According to HSE06 on r2SCAN geometries, a Ga atom (bonded to 5 O; 3.88 Å from the defect) at an O vacancy (charge +2; the missing O was bonded to 1 In, 1 Ga and 2 Zn; nearest metals Zn at 2.2 Å, In at 2.5 Å, Ga at 2.7 Å, Zn at 3.0 Å and In at 3.5 Å) in a-InGaZnO₄ (cooling rate 3 K/ps) (remark: such values missed their lab check; a learned potential made the glass; includes a lasting rearrangement of the glass) has a ⁷¹Ga quadrupole coupling C_Q (eQV_zz/h) of 17.9 MHz.

According to LAK on r2SCAN geometries, a Ga atom (bonded to 4 O; 3.01 Å from the defect) at interstitial H (charge -1; as H on metal; nearest metals In at 1.9 Å, In at 2.0 Å, Ga at 2.8 Å, Ga at 3.0 Å and In at 3.3 Å) in a-In–Ga–Zn–O with cation ratio In:Ga:Zn = 2:2:1 (remark: such values missed their lab check; a learned potential made the glass; usually not the lowest form at this charge) has a ⁷¹Ga quadrupole coupling C_Q (eQV_zz/h) of 14.2 MHz.

According to r²SCAN, a Ga atom (bonded to 4 O; 3.26 Å from the defect) at interstitial H (charge -1; as a hydroxyl; nearest metals Ga at 2.6 Å, Zn at 2.7 Å, Ga at 3.1 Å, Ga at 3.2 Å and Ga at 3.3 Å) in amorphous GaZnO_x (Ga/Zn = 5/1) (remark: such values missed their lab check; a learned potential made the glass; metals trap two of the electrons, and in HSE06 such forms are almost never as stable as charge +1; includes a lasting rearrangement of the glass) has a ⁷¹Ga quadrupole coupling C_Q (eQV_zz/h) of 14.5 MHz and an electric-field-gradient (EFG) asymmetry η of 0.47.

At the HSE06 on r2SCAN geometries level, a Ga atom (bonded to 5 O; 3.96 Å from the defect) at an O vacancy (charge +2; the missing O was bonded to 2 In and 2 Ga; nearest metals Ga at 2.2 Å, In at 2.3 Å, In at 2.5 Å, Ga at 2.8 Å and Zn at 3.3 Å) in amorphous In-Ga-Zn oxide (In:Ga:Zn = 4:1:1) (remark: such values missed their lab check; a learned potential made the glass; includes a lasting rearrangement of the glass) shows a ⁷¹Ga quadrupole coupling C_Q (eQV_zz/h) of -17.6 MHz.

At the LAK on r2SCAN geometries level, a Ga atom (bonded to 5 O at 1.84 to 2.20 Å) in a-In–Ga–Zn–O with cation ratio In:Ga:Zn = 3:1:1 (pristine, quenched model 2) (remark: such values missed their lab check; a learned potential made the glass) shows a ⁷¹Ga quadrupole coupling C_Q (eQV_zz/h) of 13.6 MHz.

At the r²SCAN level, a Ga atom (bonded to 4 O; 3.21 Å from the defect) at interstitial H (charge -1; as a hydroxyl; nearest metals Zn at 2.5 Å, In at 2.7 Å, In at 2.7 Å, In at 2.9 Å and Ga at 3.1 Å) in a-In–Ga–Zn–O with cation ratio In:Ga:Zn = 4:2:3 (remark: such values missed their lab check; a learned potential made the glass; it may ionize in a larger cell; metals trap two of the electrons, and in HSE06 such forms are almost never as stable as charge +1; the sign means little, as η is near 1) shows a ⁷¹Ga quadrupole coupling C_Q (eQV_zz/h) of 9.3 MHz and an electric-field-gradient (EFG) asymmetry η of 0.98.

According to HSE06 on r2SCAN geometries, a Ga atom (bonded to 4 O; 3.76 Å from the defect) at an O vacancy (charge 0; the missing O was bonded to 2 Ga and 1 Zn; nearest metals Ga at 1.4 Å, Zn at 1.8 Å, Ga at 2.1 Å, Ga at 3.3 Å and Zn at 3.3 Å) in amorphous GaZnO_x (Ga/Zn = 1/1) (remark: such values missed their lab check; a learned potential made the glass) has a ⁷¹Ga quadrupole coupling C_Q (eQV_zz/h) of 14.7 MHz.

According to HSE06 on r2SCAN geometries, a Ga atom (bonded to 5 O; 3.75 Å from the defect) at an O vacancy holding one H (charge -1; as H on metal; the missing O was bonded to 1 In, 1 Ga and 1 Zn; nearest metals Ga at 1.7 Å, In at 2.1 Å, Zn at 2.5 Å, Ga at 2.9 Å and Ga at 3.1 Å) in a-In–Ga–Zn–O with cation ratio In:Ga:Zn = 1:2:1 (remark: such values missed their lab check; a learned potential made the glass; it may ionize in a larger cell; metals trap two of the electrons, and in HSE06 such forms are almost never as stable as charge +1) has a ⁷¹Ga quadrupole coupling C_Q (eQV_zz/h) of 7.0 MHz.

At the LAK on r2SCAN geometries level, a Ga atom (bonded to 5 O at 1.88 to 2.02 Å) (the higher in coupling of 2 such) in amorphous InGaO_x (In/Ga = 1/5) (pristine, quenched model 2) (remark: such values missed their lab check; a learned potential made the glass) shows a ⁷¹Ga quadrupole coupling C_Q (eQV_zz/h) of 22.4 MHz.

At the r2SCAN with semicore states level, a Ga atom (bonded to 6 O at 1.89 to 2.17 Å) in amorphous Ga2O3 (defect-free, quenched sample 2) (remark: such values missed their lab check; a learned potential made the glass) shows a ⁷¹Ga quadrupole coupling C_Q (eQV_zz/h) of -11.9 MHz.

According to LAK on r2SCAN geometries, a Ga atom (bonded to 4 O; to 5 O without the defect; 3.79 Å from the defect) at an O vacancy (charge +2; the missing O was bonded to 1 Ga and 2 Zn; nearest metals Ga at 1.8 Å, Zn at 2.6 Å, Zn at 3.0 Å, Zn at 3.3 Å and Zn at 3.5 Å) in a-In–Ga–Zn–O with cation ratio In:Ga:Zn = 1:3:6 (remark: such values missed their lab check; a learned potential made the glass; includes a lasting rearrangement of the glass) has a ⁷¹Ga quadrupole coupling C_Q (eQV_zz/h) of 17.3 MHz.

At the r²SCAN level, a Ga atom (bonded to 4 O at 1.82 to 1.92 Å) (the higher in coupling of 2 such) in amorphous InGaO_x (In/Ga = 1/2) (pristine, quenched model 2) (remark: such values missed their lab check; a learned potential made the glass) shows a ⁷¹Ga quadrupole coupling C_Q (eQV_zz/h) of 20.3 MHz and an electric-field-gradient (EFG) asymmetry η of 0.84.

At the r2SCAN with semicore states level, a Ga atom (bonded to 4 O at 1.82 to 1.87 Å) in a-In–Ga–Zn–O with cation ratio In:Ga:Zn = 1:3:2 (pristine, quenched model 5) (remark: such values missed their lab check; a learned potential made the glass) shows a ⁷¹Ga quadrupole coupling C_Q (eQV_zz/h) of 16.6 MHz.

At the HSE06 on r2SCAN geometries level, a Ga atom (bonded to 4 O; 3.74 Å from the defect) (the lower in coupling of 2 such) at an O vacancy holding one H (charge +1; as H on metal; the missing O was bonded to 1 In and 2 Zn; nearest metals Zn at 1.8 Å, Zn at 1.9 Å, In at 2.8 Å, Zn at 2.8 Å and Zn at 3.3 Å) in a-In–Ga–Zn–O with cation ratio In:Ga:Zn = 1:1:2 (remark: such values missed their lab check; a learned potential made the glass) shows a ⁷¹Ga quadrupole coupling C_Q (eQV_zz/h) of -14.6 MHz.

At the LAK on r2SCAN geometries level, a Ga atom (bonded to 4 O; 3.57 Å from the defect) at an O vacancy (charge +2; the missing O was bonded to 2 Ga and 1 Zn; nearest metals Zn at 1.6 Å, Ga at 2.4 Å, Ga at 2.7 Å, Zn at 3.5 Å and Ga at 3.5 Å) in a-In–Ga–Zn–O with cation ratio In:Ga:Zn = 2:3:1 (remark: such values missed their lab check; a learned potential made the glass; the sign means little, as η is near 1) shows a ⁷¹Ga quadrupole coupling C_Q (eQV_zz/h) of -19.2 MHz.

At the HSE06 on r2SCAN geometries level, a Ga atom (bonded to 4 O; to 5 O without the defect; 2.28 Å from the defect) at an O vacancy (charge +2; the missing O was bonded to 3 Ga; nearest metals Ga at 1.8 Å, Ga at 2.1 Å, Ga at 2.3 Å, In at 2.8 Å and Ga at 3.3 Å) in a-In–Ga–Zn–O with cation ratio In:Ga:Zn = 1:4:1 (remark: such values missed their lab check; a learned potential made the glass; includes a lasting rearrangement of the glass) shows a ⁷¹Ga quadrupole coupling C_Q (eQV_zz/h) of 18.3 MHz.

At the r²SCAN level, a Ga atom (bonded to 5 O; 2.66 Å from the defect) at an O vacancy holding two H (charge +2; as one H on metal and a hydroxyl; the missing O was bonded to 1 In and 2 Ga; nearest metals In at 1.8 Å, Ga at 1.8 Å, Ga at 2.7 Å, Ga at 2.9 Å and Ga at 3.5 Å) in amorphous InGaO_x (In/Ga = 3/1) (remark: such values missed their lab check; a learned potential made the glass) shows a ⁷¹Ga quadrupole coupling C_Q (eQV_zz/h) of 14.1 MHz and an electric-field-gradient (EFG) asymmetry η of 0.79.

According to HSE06 on r2SCAN geometries, a Ga atom (neighbours O at 1.81, 1.84 and 1.92 Å; H at 1.60 Å; nearest metal Ga at 2.93 Å; 1.6 Å from the defect) at an O vacancy holding two H (charge 0; as two H on metals; the missing O was bonded to 1 In and 2 Ga; nearest metals Ga at 1.8 Å, In at 2.1 Å, Ga at 2.9 Å, Ga at 3.0 Å and Ga at 3.3 Å) in amorphous InGaO_x (In/Ga = 1/1) (remark: such values missed their lab check; a learned potential made the glass; includes a lasting rearrangement of the glass) has a ⁷¹Ga quadrupole coupling C_Q (eQV_zz/h) of -18.1 MHz and an electric-field-gradient (EFG) asymmetry η of 0.74.

According to HSE06 on r2SCAN geometries, a Ga atom (bonded to 4 O at 1.80 to 1.89 Å) in a-In–Ga–Zn–O with cation ratio In:Ga:Zn = 2:1:1 (pristine, quenched model 5) (remark: such values missed their lab check; a learned potential made the glass) has a ⁷¹Ga quadrupole coupling C_Q (eQV_zz/h) of -11.5 MHz.

According to LAK on r2SCAN geometries, a Ga atom (bonded to 4 O; 3.36 Å from the defect) at an O vacancy holding one H (charge +1; as H on metal; the missing O was bonded to 1 In and 2 Ga; nearest metals Ga at 2.1 Å, Ga at 2.5 Å, In at 3.1 Å, Ga at 3.2 Å and Ga at 3.6 Å) in amorphous In-Ga oxide (In:Ga = 2:1) (remark: such values missed their lab check; a learned potential made the glass; the sign means little, as η is near 1) has a ⁷¹Ga quadrupole coupling C_Q (eQV_zz/h) of 17.2 MHz.